Simulation summary

formula  space group  theory  remark  highest optical phonon frequency at Γ [cm⁻¹]
H4SnN2F2  C2/m  HSE06+D3(BJ)  without LO-TO splitting  3549
K2InBr5  C2  DFT-PBEsol  without LO-TO splitting  211
monoclinic Sr$_{5}$CdO$_{6}$  C2/m, No. 12  DFT-r2SCAN  without LO-TO splitting  442
B19 WIr  -  DFT-HSE06  without LO-TO splitting  189